Formula	Symmetry	Theory	Result
Cs2ScCoBr6	P-3m1, trigonal	MACE-MPA-0+D3(BJ) (machine-learned potential)	arithmetic mean of the Voigt and Reuss shear moduli 7.27 GPa; Young's modulus (Voigt–Reuss–Hill average) 18.58 GPa; elastic tensor component C11 24.86 GPa; elastic tensor component C12 9.29 GPa; elastic tensor component C13 6.72 GPa; elastic tensor component C33 30.25 GPa
Hf2NbAl	Cmcm, orthorhombic	PET-OMAD-S (machine-learned potential)	arithmetic mean of the Voigt and Reuss shear moduli 49.52 GPa; Young's modulus (Voigt–Reuss–Hill average) 130.1 GPa; ν_VRH 0.313; polycrystalline longitudinal sound velocity 4.174 km/s; S-wave velocity of the polycrystalline material 2.176 km/s; elastic Debye temperature θD 272.0 K
Sc4Cu2ZnAl	R-3m, rhombohedral	PET-MAD-S 1.6 (machine-learned potential)	arithmetic mean of the Voigt and Reuss shear moduli 41.96 GPa; Young's modulus (Voigt–Reuss–Hill average) 106.8 GPa; elastic tensor component C11 142.6 GPa; elastic tensor component C12 52.74 GPa; elastic tensor component C13 40.13 GPa; elastic tensor component C33 152.1 GPa
YScIn4N6	C2/m, monoclinic	PET-MAD-S 1.6 (machine-learned potential)	arithmetic mean of the Voigt and Reuss shear moduli 101.1 GPa; Young's modulus (Voigt–Reuss–Hill average) 253.5 GPa; ω_max(Γ) of the simulation cell 590.4 cm⁻¹; excess enthalpy over a mechanical mixture of Immm ScIn2N3 and Immm YIn2N3 3.499 meV atom⁻¹; ν_VRH 0.253; polycrystalline longitudinal sound velocity 6.437 km/s
BaSr2Pd2	Cmc21	PET-MAD-S 1.6 (machine-learned potential)	arithmetic mean of the Voigt and Reuss shear moduli 10.62 GPa; Young's modulus (Voigt–Reuss–Hill average) 27.85 GPa; ν_VRH 0.312; polycrystalline longitudinal sound velocity 2.760 km/s; S-wave velocity of the polycrystalline material 1.444 km/s; elastic Debye temperature θD 148.1 K
Cs2MoOF5	I4mm	SevenNet-l3i5+D3(BJ) (machine-learned potential)	arithmetic mean of the Voigt and Reuss shear moduli 4.62 GPa; Young's modulus (Voigt–Reuss–Hill average) 12.45 GPa; elastic tensor component C11 19.73 GPa; elastic tensor component C12 10.22 GPa; elastic tensor component C13 10.80 GPa; elastic tensor component C33 19.24 GPa
MgSnAt4	C2/m, monoclinic	PET-MAD-S 1.6+D3(BJ) (machine-learned potential)	arithmetic mean of the Voigt and Reuss shear moduli 7.49 GPa; Young's modulus (Voigt–Reuss–Hill average) 18.69 GPa; ν_VRH 0.248
LaY5As6	C2/m, monoclinic	SevenNet-0 (machine-learned potential)	arithmetic mean of the Voigt and Reuss shear moduli 33.16 GPa; Young's modulus (Voigt–Reuss–Hill average) 86.17 GPa; ν_VRH 0.299; polycrystalline longitudinal sound velocity 4.558 km/s; S-wave velocity of the polycrystalline material 2.440 km/s; elastic Debye temperature θD 275.1 K
Y3Sc2SiTe5	C2/m, monoclinic	MACE-MPA-0 (machine-learned potential)	arithmetic mean of the Voigt and Reuss shear moduli 31.59 GPa; Young's modulus (Voigt–Reuss–Hill average) 77.67 GPa; ω_max(Γ) of the simulation cell 282.9 cm⁻¹; excess enthalpy over a mechanical mixture of C2/m Sc5SiTe5 and C2/m Y5SiTe5 11.67 meV atom⁻¹; ν_VRH 0.229; polycrystalline longitudinal sound velocity 4.178 km/s
ZrNb2Mo	P4/mmm, tetragonal	MACE-MPA-0 (machine-learned potential)	arithmetic mean of the Voigt and Reuss shear moduli 27.27 GPa; Young's modulus (Voigt–Reuss–Hill average) 77.43 GPa; elastic tensor component C11 259.8 GPa; elastic tensor component C12 88.05 GPa; elastic tensor component C13 119.4 GPa; elastic tensor component C33 276.9 GPa
Cs2MgFeH6	P-3m1, trigonal	r2SCAN	arithmetic mean of the Voigt and Reuss shear moduli 13.30 GPa; Young's modulus (Voigt–Reuss–Hill average) 33.39 GPa; elastic tensor component C11 36.55 GPa; elastic tensor component C12 16.16 GPa; elastic tensor component C13 0.21 GPa; elastic tensor component C33 111.1 GPa
Ba2MgAu	R3m, rhombohedral	PET-OMat-S (machine-learned potential)	arithmetic mean of the Voigt and Reuss shear moduli 5.74 GPa; Young's modulus (Voigt–Reuss–Hill average) 14.74 GPa; elastic tensor component C11 24.73 GPa; elastic tensor component C12 11.53 GPa; elastic tensor component C13 5.54 GPa; elastic tensor component C33 14.10 GPa